1. orthorhombic Sc2HfS4 (scandium hafnium sulfide) (Cmmm): PBEsol with the coupling to phonons Sommerfeld coefficient γ 10.12 mJ/(mol K²)
2. rhombohedral Ho3VO6 (holmium vanadium oxide) (R-3): r2SCAN+U (remark: 4f moments left out; the magnetic order is undecided) net magnetic moment 0.0 μB/atom
3. rhombohedral ScIn2S4 (scandium indium sulfide) (R-3m): r²SCAN phonon-limited resistivity at 300 K along the best direction in r2SCAN, with any correction for spin-orbit coupling 252.91 μΩ cm
4. orthorhombic Pr2NdSi4 (praseodymium neodymium silicide) (Immm): r²SCAN width of the hyperbolic range of photon energy 0.00 eV, chroma C* 6, lightness L* 76, redness a* -1, yellowness b* 6, least plasma energy over polarisations 2.15 eV
5. rhombohedral ordered Mg0.8Zn0.2Te (R3m): r2SCAN+rVV10 net magnetic moment 0.0 μB/atom
6. Gd2O2Te (I4/mmm): r²SCAN theoretical band gap 1.8 eV
7. tetragonal La4Zn3Bi8 intermetallic (I-42m): r2SCAN, from the optical spectrum plasma energy of the free electrons 4.36 eV
8. monoclinic HgIn2Se3 (mercury indium selenide) (C2/m): MPB, on r2SCAN+rVV10 with the gap of HSE06 shortest wavelength at which a waveguide's dispersion is anomalous 982 nm